Computed values

Al3Ni (amorphous), rapidly cooled from the liquid state by PBEsol (remark: not fully relaxed; a learned potential made the glass) => density 3.95 g/cm³, volume change from the Pnma crystal with as many atoms (uncertain by 0.5 points or more) 2.0 %
pristine α-Al2O3(0001), surface Al atom (bonded to 5 O; 1.4 Å below the adsorbate-free surface's top heavy atom) beside reacted Ta(NMe2)5 (split into C8H24N4Ta (on Al and O) and C2H6N (on Al)), adsorbed at a surface density of 0.73 × 10¹⁴ per cm² by PBEsol ΔSCF on r2SCAN+rVV10 geometries (remark: its lab check passed, but had no case like this; its calibration, in a metal, may not carry over; other products may be lower) => core-level Al 2p3/2 binding energy (from the vacuum level of the adsorbate-free surface, calibrated to one measured line) 78.41 eV
paratellurite (tellurium dioxide), W at the Te position (WTe), under the most favourable growth conditions for the dopant, Δμ_W = -4.5 eV and Δμ_Te = 0 eV relative to the elemental phases by r2SCAN with HSE06 band edges (remark: not checked against measurements) => formation energy with Fermi level at valence band top (charge +2) -2.06 eV, formation energy with Fermi level at valence band top (charge +1) 0.08 eV, formation energy with Fermi level at valence band top (charge 0) 2.02 eV
Pt3Si [Pnma], r2SCAN structure, axes c < a < b by r2SCAN + Boltzmann transport with a constant mean free path (remark: not checked against measurements) => transverse orbital magnetoresistance Δρ/ρ (averaged over three axes, with field times mean free path at 100 T nm) 4.4 %, transverse orbital magnetoresistance Δρ/ρ (averaged over three axes, with field times mean free path at 1000 T nm) 100 %, longitudinal orbital magnetoresistance Δρ/ρ (averaged over three axes, with field times mean free path at 100 T nm) 2.9 %, longitudinal orbital magnetoresistance Δρ/ρ (averaged over three axes, with field times mean free path at 1000 T nm) 41 %
tetragonal (P42/nmc) Hf0.5Zr0.5O2 with Sc on 6.25% of the cation sites and compensating vacancies on 1.56% of the O sites, clamped to the polar phase's (111) plane at +1% biaxial strain, in its own lowest orientation, one quasi-random Hf15Zr15Sc2O63 cell by r2SCAN (remark: not checked against measurements) => shortest edge of the pseudocubic cell 5.091 Å, middle edge of the pseudocubic cell 5.100 Å, longest edge of the pseudocubic cell 5.214 Å
the reaction C2H4* → CH2CH* + H* on N/Ti-terminated TiN(100) by rev-vdW-DF2 (remark: not checked against measurements) => reaction energy (each species adsorbed separately) 1.02 eV
elementary step AlH2* + NiCl2* → AlH2Cl* + NiCl* on Al/Ni-terminated NiAl(110) by optB88-vdW//rev-vdW-DF2 (remark: this method puts whole depositions too far uphill) => reaction energy (each species adsorbed separately) -0.37 eV
A-type lanthanum oxide, Li at an interstitial site (Li_i) by DD-RSH-CAM (remark: a lower state may be missing; the carriers may be the host's own; a further charge may be stable; this method missed its lab check) => highest stable charge 1 e, lowest stable charge 0.00 e
La,Ga-codoped polar orthorhombic (Pca2_1) ZrO2 with La on 6.25% and Ga on 6.25% of the cation sites and compensating vacancies on 3.12% of the O sites, zero stress, one Zr28La2Ga2O62 special quasirandom structure (SQS) by r2SCAN+rVV10 (remark: not checked against measurements; the polar phase is strongly distorted) => lattice constant a 5.275 Å, lattice constant b 5.094 Å, lattice constant c 5.124 Å
gas-phase dissociative electron attachment e⁻ + Mg(EtCp) → Mg + EtCp⁻ by ωB97M-V//ωB97X-D3(BJ) (remark: not checked against measurements) => thermochemical threshold energy at 0 K -0.06 eV
gaseous Zr(NEt2)2, name: bis(diethylamido)zirconium by binary-encounter-Bethe (BEB) theory on Hartree-Fock orbitals with an ωB97M-V threshold (remark: not checked against measurements; its ionization threshold is unsure; Hartree-Fock's electronic state may differ from DFT's; a ground state's spin is unsure; spin-contaminated) => total electron-impact ionization cross section at 50 eV 29.6 Å², total electron-impact ionization cross section at 70 eV 31.2 Å², total electron-impact ionization cross section at 100 eV 30.2 Å², total electron-impact ionization cross section at 200 eV 23.8 Å², total electron-impact ionization cross section at 500 eV 13.9 Å², total electron-impact ionization cross section at 1000 eV 8.41 Å²
restructured a-SiO2 with F after substituting 2 F for each of 4.1 O atoms per nm², 1.45 nm² slab cell by r2SCAN+rVV10 (remark: a rebuilt layer, which a real surface needn't reach; one patch of a glass that a learned potential made) => shift of the vacuum level from the unmodified surface (against the potential deep in the slab) 0.11 eV
gas-phase reaction HfCl4 + Si(OOH)(OSiH3)3 → Hf(OOSi(OSiH3)3)Cl3 + HCl, second reactant: a molecular model of a hydroperoxide; surface modeled: silica by transition-state theory with Eckart tunneling on ωB97M-V//ωB97X-D3(BJ) (remark: not checked against measurements; another of the model's groups binds in the highest saddle, which may lie too low; overstated, as the saddle lies below the reactants) => log10 of the reaction probability per collision (100 °C, high-pressure limit) -3.1, log10 of the reaction probability per collision (200 °C, high-pressure limit) -3.9, log10 of the reaction probability per collision (300 °C, high-pressure limit) -4.4, log10 of the reaction probability per collision (400 °C, high-pressure limit) -4.7
reaction Ru(tmm)(CO)3* → Ru(CH2C(CH)CH2)(CO)3* + H* on Ru(0001) precovered with 1.9 tmm per nm², 1.59 nm² cell, tmm: trimethylenemethane by r2SCAN+rVV10//rev-vdW-DF2 (remark: the same calculation in rev-vdW-DF2 missed its lab check on clean surfaces' barriers) => activation barrier from the adsorbed reactant 0.47 eV, energy of the transition state relative to the gas-phase reactant -3.33 eV, energy of the transition state less that on the clean surface, both relative to the gas 0.29 eV
gas-phase reaction ZrCl3(NEt2) → ZrCl2(NEt2) + Cl by CCSD(T)//PBE0-D3(BJ) (remark: not checked against measurements) => bond dissociation enthalpy at 298 K 484.2 kJ/mol
orthorhombic niobium boride (Nb2B3) [Cmcm] by r2SCAN + SOC (remark: not checked against measurements) => product ρλ of resistivity and mean free path (constant mean free path, along a) 10.9 ×10⁻¹⁶ Ω m², product ρλ of resistivity and mean free path (constant mean free path, along b) 14.5 ×10⁻¹⁶ Ω m², product ρλ of resistivity and mean free path (constant mean free path, along c) 8.65 ×10⁻¹⁶ Ω m², product ρλ of resistivity and mean free path (constant mean free path, averaged over directions) 10.9 ×10⁻¹⁶ Ω m²
interstitial H near the Si(110)/SiO2 interface, d = 5.2 Å from interface 2 into a-SiO2, bonding: 1 O (q = +1), 1 Si (q = -1) by TASK (remark: one site in one model; a lower state of another sort isn't counted; the same calculation in HSE06 missed its lab check) => effective correlation energy U (charge 0) -1.05 eV
gas-phase reaction InH2(NMe2) → InH + HNMe2 by transition-state theory on r2SCAN-D4//PBE0-D3(BJ) (remark: not checked against measurements) => log10 of the high-pressure rate constant in s⁻¹ (200 °C) -5.8, log10 of the high-pressure rate constant in s⁻¹ (300 °C) -2.3, log10 of the high-pressure rate constant in s⁻¹ (400 °C) 0.1
gas-phase reaction TeClBr → TeCl + Br by ωB97M-V//PBE0-D3(BJ) (remark: spin-orbit coupling is treated only roughly) => bond dissociation enthalpy at 298 K 190.7 kJ/mol, Gibbs energy of reaction at 298 K and 1 bar 159 kJ/mol, Gibbs energy of reaction at 500 K and 1 bar 136 kJ/mol, Gibbs energy of reaction at 700 K and 1 bar 114 kJ/mol
zinc blende Si0.5Ge0.5, migration of the Zr interstitial, an ordered alloy, path: the lowest for long-range travel, charge 0 by HSE06 (remark: not checked against measurements) => lowest principal value of the saddle's elastic dipole less the ground state's orientation average (positive if it expands the crystal) -2.4 eV, middle principal value of the saddle's elastic dipole less the ground state's orientation average (positive if it expands the crystal) 5.4 eV, highest principal value of the saddle's elastic dipole less the ground state's orientation average (positive if it expands the crystal) 15.9 eV
In-Ga-Zn oxide (amorphous, 10:1:1 metal atomic ratio), 12 non-hydroxyl O atoms (those within 4 Å of the defect) at interstitial H (charge -1; as a hydroxyl; nearest metals In at 2.6 Å, In at 2.6 Å, In at 2.6 Å, In at 2.7 Å and In at 3.4 Å) by r2SCAN (remark: not checked against measurements; a learned potential made the glass; it may ionize in a larger cell; metals trap two of the electrons, and in HSE06 such forms are almost never as stable as charge +1; without the cell's charged background, about 0.2 eV higher per unit of positive charge) => mean initial-state O 1s binding-energy shift (relative to the same atoms without the defect) -0.07 eV
Cu [Fm-3m], interstitial Cu at the 1/2⟨110⟩ edge dislocation, Burgers vector 1/2⟨110⟩, line along ⟨112⟩, glide plane (111), one defect per 8.7 Å of line by r2SCAN on PBEsol geometries (remark: this method missed its lab check; may not be converged with the cell's size) => binding energy to the dislocation (positive if they attract) 1.85 eV
gaseous Zr(mmp)2(OtBu)2, from the crystal with space group P212121, 4 formula units per primitive cell, an ordered model of a disordered crystal by rev-vdW-DF2 => dipole moment 2.26 D, mean Zr-O bond length 2.142 Å
RuCp2 adsorbed on Mo(110), with half a layer of O in threefold hollows (2×1), coverage 0.89 × 10¹⁴ cm⁻², molecular state by r2SCAN+rVV10 => shortest nonbonded distance from adsorbate C to surface Mo 3.14 Å, largest change in C-C bond length on adsorption 0.014 Å